Computed values

According to r2SCAN, V3BC (C2/m) has a mean atomic volume of 10.1 Å^3/atom.